First-principles data

intermetallic RbKPd in No. 216
functional: r2SCAN
crystallographic density Dx: 3.08 g/cc
energy relative to the most stable decomposition products: 129 meV per atom
cohesive energy per atom: 1.79 eV atom⁻¹

U3Si2C2 in No. 139
functional: r2SCAN
crystallographic density Dx: 11.15 g/cc
cohesive energy per atom: 6.23 eV atom⁻¹
D(EF): 1.11 per eV per atom

Li2CuCrO4 in Imma
functional: r2SCAN
crystallographic density Dx: 4.65 g/cc
energy relative to the most stable decomposition products: 46 meV per atom
cohesive energy per atom: 4.59 eV atom⁻¹
D(EF): 0.06 per eV per atom

rubidium silver antimonide RbAg4Sb2 in No. 166
functional: r2SCAN
crystallographic density Dx: 6.87 g/cc
energy relative to the most stable decomposition products: 3 meV per atom
cohesive energy per atom: 2.65 eV atom⁻¹
D(EF): 0.26 per eV per atom

Sc3Ru3BP2 in No. 189
functional: PBE
crystallographic density Dx: 6.63 g/cc
energy relative to the most stable decomposition products: -48 meV per atom
cohesive energy per atom: 6.16 eV atom⁻¹
D(EF): 0.22 per eV per atom

Cu3Si2Te2O13 in P-1
functional: r²SCAN+D4
crystallographic density Dx: 3.48 g/cc

ytterbium oxychloride in No. 59
functional: r²SCAN+rVV10
crystallographic density Dx: 6.01 g/cc
energy relative to the most stable decomposition products: 77 meV per atom
cohesive energy per atom: 5.21 eV atom⁻¹

tungsten rhenium boride WRe2B6 in No. 63
functional: r2SCAN
crystallographic density Dx: 12.44 g/cc
energy relative to the most stable decomposition products: 7 meV per atom
cohesive energy per atom: 7.11 eV atom⁻¹
D(EF): 0.24 per eV per atom